{"compound": "AlVO3", "space_group": "R-3", "system": "temperature: 300", "method": "hybrid DFT (HSE06)", "remark": "without scattering by spins", "highest principal lattice thermal conductivity at 300 K from the Peierls–Boltzmann equation with the HSE06 hybrid functional [W/m·K]": 22.76, "κL,avg (300 K, isotopically pure, BTE, HSE06) [W/m·K]": 21.62, "κph(300 K) along a from HSE06 Boltzmann transport calculations [W/m·K]": 21.02, "κ_lat along the b axis at 300 K from the phonon Boltzmann equation in HSE06 [W/m·K]": 21.02, "lattice thermal conductivity along the c axis at 300 K (BTE, HSE06) [W/m·K]": 22.76}